## the reaction Ru(chd)(CO)3(g) + 2 O2(g) → Ru(s) + C6H6(g) + 3 CO2(g) + H2O(g), chd: 1,3-cyclohexadiene
RPBE//rev-vdW-DF2 results
remark: this method missed its lab check, putting depositions too far uphill
electronic reaction energy: -9.38 eV
reaction free energy with each gas at 1 bar (200 °C): -10.44 eV
reaction free energy with each gas at 1 bar (300 °C): -10.67 eV
reaction free energy with each gas at 1 bar (400 °C): -10.89 eV